AK13 gives C3H6MoN2O6 in P21/m (at 1.5 GPa) (remark: doubtful) an orientationally averaged effective hole mass (harmonic average) of 7.990 m₀.

r2SCAN+rVV10 gives Pb2CaB6O12 in R-3 an orientationally averaged effective hole mass (harmonic average) of 1.480 m₀.

r2SCAN meta-GGA predicts that YAl2N3 in Amm2 has an orientationally averaged effective hole mass (harmonic average) of 0.375 m₀.

rev-vdW-DF2 predicts that C18H10Cl2 in P-1 (at 2 gigapascals) has an orientationally averaged effective hole mass (harmonic average) of 2.311 m₀.

TM gives HfTiNi2Si2 in R3m (-1.5% biaxial strain in the (0001) plane, other dimensions held) an orientationally averaged effective hole mass (harmonic average) of 0.906 m₀, an E(ε) − E(0) of 10.14 meV/atom and a half-trace of the in-plane stress tensor (compression negative) of -6.729 GPa.

r2SCAN meta-GGA gives ScBiS3 in R3c ((0001) biaxial strain, ε_∥ = +2%, ε_⊥ = 0) (remark: doubtful: two programs disagree under PBEsol) an orientationally averaged effective hole mass (harmonic average) of 1.036 m₀.

EV93 predicts that Y4SSe5 in C2/m has an orientationally averaged effective hole mass (harmonic average) of 0.687 m₀.

MS-PBEl predicts that FeC4O4 in Ibam (ε_[100] = +1%, uniaxial) has an orientationally averaged effective hole mass (harmonic average) of 3.411 m₀.

vdW-DF3-opt2 predicts that CaPAsO6 in P312 (remark: doubtful) has an orientationally averaged effective hole mass (harmonic average) of 5.847 m₀.

rVV10 gives C22H25Br2NO2S2Sn in P-1 an orientationally averaged effective hole mass (harmonic average) of 3.642 m₀, a modulus of rigidity (Hill average) of 2.78 GPa, a Young's modulus E in the Hill approximation of 7.65 GPa and a ν_H of 0.377.

PBEsol+D3(BJ) gives C6H4S4 in P-1 (at 1 gigapascals) an orientationally averaged effective hole mass (harmonic average) of 2.123 m₀.

DFT (PBEsol) gives NaSbO3 in Cmcm (+2% uniaxial strain along [010], other dimensions held) (remark: doubtful) an orientationally averaged effective hole mass (harmonic average) of 1.481 m₀.